Q: What does r²SCAN give for Nb substituting for Al in A15 Mo3Al (space group Pm-3n) (1 in 8)?
A: The average DOS within approximately ±0.4 eV of the Fermi level is 0.474 states/eV per atom.

Q: What does OFR2 give for Y4BiTe2S (space group Imma, orthorhombic)?
A: The average DOS within approximately ±0.4 eV of the Fermi level is 0.496 states/eV per atom.

Task: estimate the r²SCAN result for AgHg2BSe4 (space group I-4, tetragonal).
Answer: incompressibility 61 GPa

Task: estimate the MACE-MPA-0+D3(BJ) (machine-learned potential) result for a sheet of WMoS3Se (space group Cm) (2 layers).
Answer: cleavage energy 0.51 J/m²

Task: estimate the PBEsol result for a (100)-oriented Pb2CdSSe2 surface (space group Imm2, orthorhombic) (10.3 Å thick).
Answer: vacuum work function 4.41 eV

Q: What does HSE06 give for Au4Cu (space group I4/mmm, tetragonal) (remark: doubtful: it includes the strain energy of another functional's geometry)?
A: The enthalpy of formation is -0.03 eV atom⁻¹.

Q: What does r²SCAN give for an indium-for-tin substitution in Sr2HfSnO6 (space group I4/m, tetragonal) (substituted fraction x = 1/4)?
A: The substitution energy is 2.72 eV.

Q: What does SG4 give for an aluminum-for-zinc substitution (next to 12 Zn) in TaZn7 (space group Fm-3m, cubic) (substituted fraction x = 1/28) (remark: doubtful)?
A: The average DOS within approximately ±0.4 eV of the Fermi level is 0.326 states/eV per atom.

Task: estimate the HSE06 result for a neutral O vacancy (site 2 of 4) in Ba2MnAs2O8 (space group P-1) (26-atom cell, from the pure elements).
Answer: defect formation energy 2.46 eV

Q: What does HSE06 give for the (010) surface of La2CuSn6 (space group Amm2) (4.5 Å film)?
A: The vacuum work function is 4.29 eV.

Q: What does HSEsol give for a (101)-oriented Nb5CrMn4 surface (space group P4/mmm, tetragonal) (11.9 Å thick)?
A: The net spin moment is 0.50 μB/atom.

Task: estimate the r2SCAN+SOC result for Al substituting for Nb in C15 NbCr2 (space group Fd-3m) (1 in 8).
Answer: average DOS within approximately ±0.4 eV of the Fermi level 0.792 states/eV per atom

Q: What does r²SCAN give for a (100) slab of Ta4Ga2C (roughly 7 angstroms thick, using the ordered phase's crystallographic axes, outermost tantalum atoms replaced by titanium)?
A: The average DOS within approximately ±0.2 eV of the Fermi level is 0.638 states/eV per atom.

Task: estimate the SOGGA result for a bismuth-for-selenium substitution in wurtzite MgSe (space group P6_3mc, hexagonal) (substituted fraction x = 1/36).
Answer: total spin moment per cell 1.004 Bohr magnetons and largest atomic spin magnetic moment 0.311 Bohr magnetons

Q: What does LDA give for BaAl4 (space group I4/mmm, tetragonal)?
A: The average DOS within approximately ±0.4 eV of the Fermi level is 0.305 states/eV per atom.

Task: estimate the r2SCAN+D3(BJ) result for NbMoS3Se (space group Pm, monoclinic).
Answer: cell volume per atom 19.1 Å³ per atom

Task: estimate the HSE06 result for neutral antisite lead on the sulfur sublattice in ordered PbS0.4Se0.6 (space group C2/m, monoclinic) (30-atom supercell, referenced to the pure elements) (remark: doubtful: it includes the strain energy of another functional's geometry).
Answer: defect formation energy 3.35 eV

Task: estimate the PBEsol result for CsRbCd2As2 (space group P4mm, tetragonal).
Answer: VRH shear modulus G 13.82 GPa, polycrystalline Young's modulus (Hill) 34.19 GPa, C11 58.39 GPa, C12 10.24 GPa, C13 11.94 GPa and C33 24.50 GPa

Q: What does r²SCAN give for a (001)-oriented Mg2GeSi2O8 surface (space group C2/m, monoclinic) (15.2 Å thick)?
A: The ionisation energy is 6.92 eV.

Q: What does PBEsol+DMFT give for a platinum-for-chromium substitution (12-fold site) in LaCrOSe2 (space group C2/m, monoclinic) (substituted fraction x = 1/6)?
A: The largest paramagnetic-state d-shell local moment at long times is 3.377 Bohr magnetons and the largest instantaneous d-shell magnetic moment is 3.584 Bohr magnetons.

Q: What does r²SCAN give for a (100)-oriented ordered Hf0.4Zr0.6C surface (space group C2/m, monoclinic) (19.0 Å thick)?
A: The vacuum work function is 3.57 eV.

Q: What does PET-MAD-S 1.6 (machine-learned potential) give for YS2 (space group P2_1/c, monoclinic)?
A: The enthalpy of formation is -2.05 eV atom⁻¹.

Task: estimate the HSE06 result for a sulfur-for-chlorine substitution in CsCdCl2Br (space group P4/mmm, tetragonal) (substituted fraction x = 1/12) (remark: doubtful).
Answer: theoretical largest eigenvalue gap in the neighborhood of the Fermi level 1.958 eV

Q: What does r2SCAN+rVV10 give for RuCo2Ni2Al5 (space group Amm2)?
A: The theoretical Eg is 0.00 eV.